{"formula": "diffusion of the interstitial H along the Σ9 (221)[1-10] symmetric tilt grain boundary in fluorite CoSi2", "xc": "RPBE", "remark": "not checked against measurements", "segregation energy from the same defect in bulk CoSi2 (negative if bound) [eV]": -0.63}